First-principles data

crystal  space group  case  method  remark  result
wurtzite GaN with Zn on 25% of the cation sites and Ti on 25% of the cation sites  -  stress-free, one quasi-random Ga24Zn12Ti12N48 cell, uniform polarization reversal through the layered hexagonal structure  r2SCAN+rVV10  -  mean travel of the anions relative to the cations 1.247 Å; effective charge of an anion over its travel -2.97 e
a free-standing (001) film of 6 cation layers cut from tetragonal (P42/nmc) Hf0.5Zr0.5O2  -  indexed on a 3.6 × 3.6 × 5.2 Å cell, Hf and Zr in alternate planes, at +3% biaxial strain, bare, held to its symmetry  r2SCAN+rVV10  the same calculation in HSE06 missed its lab check; keeps its phase only while its symmetry is held; the k-mesh can miss a band edge  ionisation energy (from the bulk band edge, mean of both faces) 7.78 eV
amorphous In-Ga-Zn oxide (In:Ga:Zn = 1:1:2)  -  O atom (bonded to 4 Zn; 3.38 Å from the defect) at an O vacancy holding two H (charge +2; as one H on metal and a hydroxyl; the missing O was bonded to 2 In and 2 Zn; nearest metals Zn at 1.8 Å, In at 2.1 Å, In at 2.4 Å, Zn at 3.0 Å and Ga at 3.4 Å)  DFT (r2SCAN)  such values missed their lab check; a learned potential made the glass  quadrupole coupling C_Q of ¹⁷O 2.03 MHz; field-gradient asymmetry η 0.44
gaseous YCl3(OH2)  -  name: aquatrichloroyttrium  binary-encounter-Bethe (BEB) theory on Hartree-Fock orbitals with an ωB97M-V threshold  not checked against measurements; Hartree-Fock's electronic state may differ from DFT's  peak total electron-impact ionization cross section 15.4 Å²; electron energy at the peak of the ionization cross section 72 eV
non-crystalline SiO2 with 4.1 surface OH groups per square nanometer  -  reaction O-H* + HfCp(NMe2)3 → O-Hf(C5H5)(NMe2)2* + HNMe2 (HfCp(NMe2)3 = (cyclopentadienyl)tris(dimethylamido)hafnium) at a full inhibitor layer of methanesulfonic acid (bound by MeSO3H + OH* → CH3SO3* + H2O; 3.4 per nm²), less one molecule per cell,, surface cell area 1.45 nm², p = 10 Pa  transition-state theory on ωB97M-V//r2SCAN+rVV10  not checked against measurements; a spectator ligand has slipped on or left its metal; an unconfirmed saddle; one patch of a glass that a learned potential made; the slab has a lower form; with estimated vibrations  log10 of the net rate per site in s⁻¹, ignoring competing reactions (150 °C) -1.5; log10 of the net rate per site in s⁻¹, ignoring competing reactions (250 °C) -2.4; log10 of the net rate per site in s⁻¹, ignoring competing reactions (350 °C) -3.0
gas-phase dissociative ionization e⁻ + SiF3(NHtBu) → SiF2(NHtBu) + F⁺ + 2 e⁻  -  -  ωB97M-V//ωB97X-D3(BJ)  not checked against measurements  thermochemical threshold energy at 0 K 24.49 eV
cyclo-C(CCH2)CCCHCH adsorbed on the Ni/Si-terminated NiSi(111) surface  -  -  RPBE//rev-vdW-DF2  the same calculation in rev-vdW-DF2 missed its lab check  formation energy (against CH4(g) and H2(g)) 9.74 eV
polar Pca2₁ Hf0.5Zr0.5O2 containing Mg on 3.12% of cation sites together with compensating O-site vacancies on 1.56% of O sites  -  Zr16Hf15MgO63 SQS supercell, one configuration, matched to the polar phase's (111) plane at +1% biaxial strain, own lowest-energy orientation  DFT (LDA)  not checked against measurements  computed band gap (counting any defect levels) 3.64 eV
neutral Be atom interacting with a neutral Ir atom in vacuum  -  Φ = V/VC, with VC the bare-nucleus Coulomb repulsion, lowest electronic state found  scalar-relativistic r2SCAN  not checked against measurements  screening function (0.15 Å apart) 0.303; screening function (0.2 Å apart) 0.223; screening function (0.25 Å apart) 0.170; screening function (0.3 Å apart) 0.134; screening function (0.35 Å apart) 0.106; screening function (0.4 Å apart) 0.0848
tricarbonyl(2,3-dimethylbutadiene)ruthenium adsorbed on Ru(0001), with a full layer of H in fcc hollows  -  non-dissociative adsorption, θ = 0.99 nm⁻²  r2SCAN+rVV10  -  shortest nonbonded distance from adsorbate H to surface Ru 3.08 Å
bare Pt(111)  -  one impact of a neutral 6.8 eV Xe atom, incident at 30° from the normal, on a line that passes 0.97 Å from Pt at the top and 1.60 Å from Pt at the top, slab at 0 K, depths below the host's highest atom, negative above it  r2SCAN molecular dynamics  one trajectory, not a mean  gain in potential energy (at 1.3 fs) -0.07 eV; gain in potential energy (at 24 fs) -0.11 eV; gain in potential energy (at 44.4 fs) -0.05 eV; gain in potential energy (at 65.1 fs) 0.47 eV; gain in potential energy (at 88.9 fs) 3.68 eV; gain in potential energy (at 94 fs) 3.62 eV
atomic chlorine adsorbed on the clean (111) facet of Ag  -  adsorbate surface density 0.87 × 10¹⁸ m⁻²  rev-vdW-DF2  -  shortest bond from adsorbate Cl to surface Ag 2.64 Å
In-doped wurtzite Al0.67Sc0.33N with In on 2.08% of cation sites  -  fully relaxed Al31Sc16InN48 supercell, one special quasi-random structure  DFT (r2SCAN)  -  longitudinal sound speed along c at open circuit 8.69 km/s
FeB-type HfSi  No. 62  -  r2SCAN with spin–orbit coupling  not checked against measurements  ballistic conductance per area (across the (001) plane) 0.163 ×10¹⁵ S/m²; ballistic conductance per area (across the (100) plane) 0.188 ×10¹⁵ S/m²; ballistic conductance per area (across the (010) plane) 0.203 ×10¹⁵ S/m²; ballistic conductance per area (across the (110) plane) 0.197 ×10¹⁵ S/m²; ballistic conductance per area (across the (101) plane) 0.176 ×10¹⁵ S/m²; ballistic conductance per area (across the (011) plane) 0.194 ×10¹⁵ S/m²
wurtzite AlN with Hf on 8.33% of the cation sites and C on 8.33% of the anion sites  -  stress-free, one quasi-random Al44Hf4C4N44 cell  HSE06 on r2SCAN+rVV10 geometries  this method missed its lab check  computed band gap (counting any defect levels) 4.00 eV
gas-phase oxidative addition Mo(CH2CHCH2)Cp(CO) + CH3OH → MoH(CH2CHCH2)(CH3O)Cp(CO)  -  -  transition-state theory with Eckart tunneling on r2SCAN-D4//ωB97X-D3(BJ)  the same calculation in ωB97M-V missed its lab check on rates; part of the path wasn't followed, so the barrier may be higher; may be far slower at low pressure  log10 of the rate constant in cm³ molecule⁻¹ s⁻¹ (100 °C, high-pressure limit) -13.4; log10 of the rate constant in cm³ molecule⁻¹ s⁻¹ (200 °C, high-pressure limit) -13.8; log10 of the rate constant in cm³ molecule⁻¹ s⁻¹ (300 °C, high-pressure limit) -14.0; log10 of the rate constant in cm³ molecule⁻¹ s⁻¹ (400 °C, high-pressure limit) -14.1
Hf in place of one W atom in the top plane of the W(100) surface  -  -  RPBE on rescaled rev-vdW-DF2 geometries  the same calculation in rev-vdW-DF2 missed its lab check on pure metals  substitution energy (Hf taken from solid Hf, W returned to solid W) -1.41 eV; segregation energy (from the like site 4.6 Å deep, negative if this site is favored) -1.65 eV
Si(111), with one H on each top Si atom  -  etch step (*Si)SiCl3 → *SiCl + SiCl2(g) (SiCl2 leaving; once the site has reacted with 2 HCl), 1.15 nm² cell  HSE06-D3(BJ)//r2SCAN+rVV10 with a CCSD(T) cluster correction  r2SCAN+rVV10 missed its lab check on desorption  reaction energy (to the separated products) 1.74 eV; desorption energy of the gaseous product 0.34 eV
a-Ga-Zn-O (cation ratio Ga:Zn = 2:1)  -  Ga atom (neighbours O at 1.88, 1.93 and 1.97 Å; H at 1.84 Å; nearest metal Ga at 2.93 Å; 1.84 Å from the defect) with the most spin in its sphere at an O vacancy holding one H (charge 0; as H on metal; the missing O was bonded to 2 Ga and 2 Zn; nearest metals Ga at 1.9 Å, Zn at 2.1 Å, Ga at 2.1 Å, Zn at 3.2 Å and Ga at 3.2 Å)  DFT (r2SCAN)  not checked against measurements; a learned potential made the glass; this method's Ga and In couplings were 30 to 70% too small in two measured radicals; the isotropic part lacks core polarization; this form is never the stable one in HSE06  isotropic ⁶⁹Ga hyperfine coupling 2312 MHz; principal ⁶⁹Ga hyperfine value (smallest in size) 2244 MHz; principal ⁶⁹Ga hyperfine value (middle in size) 2249 MHz; principal ⁶⁹Ga hyperfine value (largest in size) 2444 MHz
Ga-doped 4H-SiC (P6₃mc, 3.0×10²¹ cm⁻³, 6.25% of C sites substituted)  -  neutral impurity under periodic boundary conditions, hexagonal-layer site surrounded by 4 Si, site-symmetry group 3m, cell held at the undoped r2SCAN lattice, without spin-orbit coupling  DFT (r2SCAN)  not checked against measurements; another form is close in energy, and other methods may prefer it; one dopant per cell can't show mixed charge states  number of free carriers per dopant in the host's bands 0.00
antimonselite (Sb2Se3)  -  Si dopant on a Sb site (SiSb), Wyckoff position 4c, coordinated by 5 Se at an average distance of 2.84 Å  DD-RSH-CAM  a lower state may be missing; this method missed its lab check  transition level above valence band (+1/-1) 0.98 eV; transition level below conduction band (+1/-1) 0.42 eV
amorphous mixed oxide of indium, gallium and zinc in the atomic proportions 4:1:1  -  Ga atom (bonded to 5 O; 3.43 Å from the defect) at an O vacancy (charge +2; the missing O was bonded to 3 In and 1 Zn; nearest metals In at 2.4 Å, In at 2.4 Å, In at 2.5 Å, Zn at 2.5 Å and Zn at 3.2 Å)  DFT (r2SCAN)  not checked against measurements; a learned potential made the glass; without the cell's charged background, about 0.2 eV higher per unit of positive charge; with the core hole its sign may differ  initial-state Ga 1s binding-energy shift (relative to its element's mean in the defect-free film) 0.11 eV; initial-state Ga 1s binding-energy shift (relative to the same atom without the defect) 0.13 eV
InGaZnO4 in the amorphous state  -  O atom (neighbours Ga at 1.85 Å (which has 4 O), Ga at 1.86 Å (4 O), In at 2.13 Å (4 O); 2.95 Å from the defect) at an O vacancy (charge 0; the missing O was bonded to 3 In and 1 Ga; nearest metals In at 1.5 Å, In at 2.1 Å, Ga at 2.5 Å, In at 2.8 Å and Ga at 3.5 Å)  r2SCAN with half a core hole  such values missed their lab check; a learned potential made the glass  shift of the onset of the O K-edge absorption (relative to the same atom without the defect) 0.27 eV; shift of the centroid of the O K-edge absorption (relative to the same atom without the defect) 0.24 eV
NH2/NH3-terminated AlN(0001), with NH2 on 3/4 and NH3 on 1/4 of the topmost Al atoms  -  dimethylbis(methylcyclopentadienyl)hafnium adsorbed, lateral cell area: 1.00 nm²  rev-vdW-DF2//r2SCAN+rVV10  not checked against measurements; the polar slab has an unscreened field  molecular adsorption energy (negative if bound) -0.65 eV
reaction RhO(Cp)* → Rh(Cp)* + O* on Rh(211)  -  -  rev-vdW-DF2  this method puts whole depositions too far uphill; a bond is so stretched that an adsorbate may be little more than its pieces  reaction energy (each species adsorbed separately) -0.02 eV
clean Si0.75Ge0.25(001)-2×1  -  band of the Si-Si stretch of SiH2 bonded to Si (one mode per cell) at the reacting site after the step Si2H6(g) → Si2H5* + H* (at the two atoms of one dimer (bare Si and bare Si)), 2.4 nm² cell  DFT-PBEsol  not checked against measurements; the product may have lower forms; rough, from few k-points  infrared intensity (per cell, summed over both in-plane directions) 11 km/mol
trilayer with MoS2 (AbA) at the bottom, MoS2 (BaB) in the middle and WS2 (AbA) on top  -  sites labeled bottom to top, uppercase for anions and lowercase for cations, strained to the same lattice parameter  rev-vdW-DF2  not checked against measurements  spacing between the facing atomic planes of layers 1 and 2 (from the bottom) 3.047 Å; spacing between the facing atomic planes of layers 2 and 3 (from the bottom) 3.052 Å
amorphous mixed oxide of indium, gallium and zinc in the atomic proportions 4:2:3  -  O atom (bonded to 2 In, 1 Ga and 1 Zn; 2.82 Å from the defect) at an O vacancy (charge 0; the missing O was bonded to 1 In, 1 Ga and 1 Zn; nearest metals Ga at 1.5 Å, In at 1.7 Å, Zn at 2.3 Å, In at 3.2 Å and Zn at 3.4 Å)  DFT (r2SCAN)  such values missed their lab check; a learned potential made the glass  quadrupole coupling C_Q of ¹⁷O 2.20 MHz; field-gradient asymmetry η 0.63
gas-phase dissociative ionization e⁻ + MoO2Cl(NEtMe) → MoO2(NEtMe) + Cl⁺ + 2 e⁻  -  -  ωB97M-V//ωB97X-D3(BJ)  not checked against measurements  thermochemical threshold energy at 0 K 17.23 eV
CO adsorbed on bare α-MoO3(010)  -  coverage 0.77 per nm², intact  r2SCAN+rVV10  electrons probably enter the slab's conduction band, so it's sensitive to the cell and method; at best metastable, as a reacted form is lower in r2SCAN+rVV10; a bond of the surface opens  adsorption energy (negative if bound) -0.23 eV
amorphous WO3 with 4.1 OH per nm² (a model of tungsten's native oxide)  -  reaction RuCp2 → C10H9Ru* + H* (by C-H scission; RuCp2 = bis(cyclopentadienyl)ruthenium), 1.46 nm² cell  r2SCAN+rVV10  one patch of a glass that a learned potential made  Bader charge of the reacting W atom at the transition state 2.97 e; Bader charge of the reacting O atom at the transition state -0.95 e; Bader charge of the reacting C atom at the transition state -0.38 e; Bader charge of the reacting H atom at the transition state 0.30 e
LuCuSb2  No. 129  cell and coordinates from the r²SCAN meta-GGA  r2SCAN with spin–orbit coupling  -  product ρλ of resistivity and mean free path (constant mean free path, along a) 15.5 ×10⁻¹⁶ Ω m²; product ρλ of resistivity and mean free path (constant mean free path, along c) 44.9 ×10⁻¹⁶ Ω m²; product ρλ of resistivity and mean free path (constant mean free path, from the conductivity's mean over directions) 19.9 ×10⁻¹⁶ Ω m²